DFT results

- CdKCO3F (space group P-6m2): BLYP formation energy -1.79 eV/atom
- Mo2TaSe2Te4 (space group P3m1): SCAN calculated band gap 0.00 eV
- Hg4Cd3SSe6 (space group Cm): Stillinger-Weber (force field) bulk modulus 54 GPa
- WHfZr4N6 (space group C2/m): PBEsol formation energy -1.33 eV/atom
- Fe2Ti2Zr2As3 (space group Amm2): PBEsol density of states within about 0.4 eV of the Fermi level 0.882 states/eV per atom
- Cu3Pt (space group Pm-3m), -3% uniaxial strain along [110]: MACE-MPA-0 (machine-learned potential) energy relative to the unstrained cell 6.871 meV/atom, uniaxial stress, positive in tension -5.998 GPa
- ZnPbMg2S4 (space group P3m1): PBEsol electron effective mass 0.69 m_e
- Sr2Pt3ZnGe4 (space group P-4m2): HSE12 density of states within about 0.2 eV of the Fermi level 0.292 states/eV per atom